DFT results

DFT-r2SCAN run on IrRh3Al12 in Imm2 finished: mass per unit volume = 5.637 g/cm^3, ⟨dNN⟩ = 2.501 angstrom, a-axis lattice constant = 4.257 angstrom, b lattice parameter = 15.48 angstrom, c-axis lattice parameter = 7.373 angstrom, mean nearest-neighbour (NN) distance of iridium for a coordination number of 11 = 2.659 angstrom